Computed values

r2SCAN shifted to the HSE06 gap gives monoclinic Rh₂ScLi₃O₆ (C2/m) a n (λ = 589 nm, E at 35° to c) of 2.15, a 589 nm refractive index along an indicatrix axis inclined at 49° to a of 2.37 and a refractive index n_b at 589 nm of 2.42.

r2SCAN+U shifted to the HSE06 gap gives CuTi3V2(PO4)6 (P1) a n (λ = 589 nm, E at 58° to c) of 1.92, a n (λ = 589 nm, E at 56° to b) of 1.94 and a n (λ = 589 nm, E at 32° to c) of 2.32.

r2SCAN shifted to the HSE06 gap gives monoclinic NbTl₂CsF₈ (P2/m) a 589 nm refractive index along an indicatrix axis inclined at 33° to a of 1.61, a n (λ = 589 nm, E at 37° to c) of 1.65 and a refractive index n_b at 589 nm of 1.66.

r2SCAN+rVV10 shifted to the HSE06 gap gives trigonal Au₃FrSe₂ (P-3m1) a n_⊥c (λ = 589 nm) of 2.80 and a refractive index along the c axis at 589 nm of 2.62.